Computed values

Crystal, Case, Theory, Remark, ¹⁷O quadrupolar coupling constant C_Q [MHz]
amorphous InGaZnO4, "O atom (bonded to 1 In and 3 Zn; 3.63 Å from the defect) at interstitial H (charge +1; as a hydroxyl; nearest metals Ga at 2.4 Å, In at 2.5 Å, In at 2.7 Å, In at 2.9 Å and In at 3.0 Å)", HSE06 on r2SCAN geometries, "such values missed their lab check; a learned potential made the glass; the sign means little, as η is near 1", 2.49